Computed values

- the reaction Al(C2H5)2Cl* → Al(C2H5)Cl* + C2H5* on Al/Ir-terminated IrAl(110): rev-vdW-DF2 (remark: this method missed its lab check) activation barrier from the adsorbed reactant 0.06 eV, energy of the transition state relative to the gas-phase reactant -2.06 eV
- surface dissociation step AlHCl2* + * → AlCl2* + H* on Al/Ni-terminated NiAl(110): rev-vdW-DF2 (remark: this method missed its lab check) activation barrier from the adsorbed reactant 0.06 eV, energy of the transition state relative to the gas-phase reactant -1.86 eV
- cleavage of bromine from surface-bound SiHBr2, with SiHBr and Br both staying adsorbed, on C54-TiSi2(111) terminated by silicon: optB88-vdW//rev-vdW-DF2 (remark: the same calculation in rev-vdW-DF2 missed its lab check; the saddle has no imaginary mode on a rigid slab) activation barrier from the adsorbed reactant 0.10 eV
- elementary step *Al(N(CH3)2)3Br → *Al(N(CH3)2)3 + *Br over the Al-terminated Al3Ta (110) facet: r2SCAN+rVV10//rev-vdW-DF2 (remark: the same calculation in rev-vdW-DF2 missed its lab check) activation barrier from the adsorbed reactant 0.72 eV